Computed values

## trigonal WTiN₂ (P-3m1), (11-20) slab, film 8.6 angstroms in thickness
WC results
remark: doubtful: it includes the strain energy of another functional's geometry
surface energy γ: 2.75 J/m2

## CdHgZn2Se4 (Pm)
PBEsol+D3 results
remark: doubtful: the gap is so narrow that the bands may be inverted
directional harmonic mean hole mass ⟨1/mh*⟩⁻¹: 0.072 mₑ

## rhombohedral TaNbC₂ (R-3m)
r²SCAN+SOC results
computed band gap: 0.00 eV

## hexagonal BiTeCl (P6₃mc), Sb on the Te site, 25% Sb-doped, at a (0001) biaxial strain of +4.5% (ordered structure's axes)
r2SCAN results
remark: doubtful
total spin moment ms of the cell: 0.255 Bohr magnetons
largest local spin magnetic moment μ_spin: 0.065 Bohr magnetons